crystal; case; theory; remark; energy of the defect at the boundary minus that of the same defect in bulk CoSi [eV]
diffusion of the Si vacancy along the coincidence interface of B20 CoSi(001) with Ti-terminated TiN(111); matched at 6:15 surface cells, rotated by 0°, TiN strained by 1.5% and -2.4%; DFT (PBEsol); "the same calculation in r2SCAN missed its lab check; an idealized interface; not relaxed in its magnetic state; the interface was relaxed in a higher electronic state"; -1.05